DFT results

## theta-Al2O3, (F_O + H_i) complex, most stable configuration of each charge state
HSE06 hybrid DFT results
remark: a charge isn't stable at this strain; not checked against measurements
change in charged-state formation energy at EF = VBM, q = -2, hydrostatic ΔV/V = +1.5%: -206 meV

## monoclinic ZrO2, (C_O + C_O) complex, most stable configuration of each charge state
HSE06 hybrid DFT results
remark: the supercell may bias an open shell's anisotropy; a charge isn't stable at this strain; not checked against measurements
change in charged-state formation energy at EF = VBM, q = +1, hydrostatic ΔV/V = +1.5%: -56 meV

## anatase TiO2, Ni_Ti, most stable configuration of each charge state
HSE06 hybrid DFT results
remark: an unsure charge correction; the supercell may bias an open shell's anisotropy; not checked against measurements
change in charged-state formation energy at EF = VBM, q = -1, hydrostatic ΔV/V = +1.5%: 30 meV
formation energy at +2% (001) biaxial strain relative to the unstrained crystal, charge state -1, Fermi level at the valence band maximum: -217 meV
ΔE^f (q = -1, EF = Ev, σ ∥ [100], ε = +1%): -53 meV

## Si-I, (N_Si + Zn_Si) complex, most stable configuration of each charge state
HSE06 hybrid DFT results
remark: it may have changed its form
change in defect formation energy at +1.5% volumetric strain under hydrostatic deformation, charge state 0: 190 meV
formation energy shift for q = 0 under +2% in-plane biaxial strain on (001), energetically preferred orientation: 197 meV

## monoclinic Ga1 In1 O4 Zn1 in P2/m, No. 10, (Zn_Ga + v_O) complex, cation-ordered supercell, global-minimum configuration found per charge state
HSE06 hybrid DFT results
remark: a charge isn't stable at this strain; not checked against measurements
change in charged-state formation energy at EF = VBM, q = -1, hydrostatic ΔV/V = +1.5%: 39 meV
formation energy at +2% (001) biaxial strain relative to the unstrained crystal, charge state -1, Fermi level at the valence band maximum: 34 meV

## CuAu-I ordered InGaAs2, (v_As + v_Ga) complex, ordered alloy, lowest-energy configuration for each charge state
HSE06 hybrid DFT results
remark: a charge isn't stable at this strain; not checked against measurements
change in charged-state formation energy at EF = VBM, q = -2, hydrostatic ΔV/V = +1.5%: 150 meV
formation energy at +2% (001) biaxial strain relative to the unstrained crystal, charge state -2, Fermi level at the valence band maximum: 272 meV

## C-type Y2O3, Zn_Y, most stable configuration of each charge state
HSE06 hybrid DFT results
remark: it may have changed its form; not checked against measurements
change in charged-state formation energy at EF = VBM, q = -1, hydrostatic ΔV/V = +1.5%: 46 meV
strain-induced change in formation energy of the defect in charge state -1 with the Fermi level at the valence band maximum, most favourable orientation, (001) biaxial strain of +2%: -35 meV

## cubic InP in F-43m, No. 216, (N_P + H_i) complex, most stable configuration of each charge state
HSE06 hybrid DFT results
remark: a charge isn't stable at this strain
change in defect formation energy at +1.5% volumetric strain under hydrostatic deformation, charge state 0: 39 meV
formation energy shift for q = 0 under +2% in-plane biaxial strain on (001), energetically preferred orientation: 35 meV

## cuprite (Cu2O), (Cl_O + H_i) complex, most stable configuration of each charge state
HSE06 hybrid DFT results
remark: the supercell may bias an open shell's anisotropy; a charge isn't stable at this strain; not checked against measurements
change in charged-state formation energy at EF = VBM, q = -1, hydrostatic ΔV/V = +1.5%: -28 meV

## alpha-quartz SiO2, (F_i + H_i) complex, most stable configuration of each charge state
HSE06 hybrid DFT results
remark: the supercell may bias an open shell's anisotropy; a charge isn't stable at this strain; not checked against measurements
change in charged-state formation energy at EF = VBM, q = +1, hydrostatic ΔV/V = +1.5%: -22 meV
formation energy at +2% (001) biaxial strain relative to the unstrained crystal, charge state +1, Fermi level at the valence band maximum: 40 meV
strain-induced shift in formation energy for the lowest-energy defect orientation, uniaxial stress along [100], +1% strain, q = +1, EF = E_VBM: -10 meV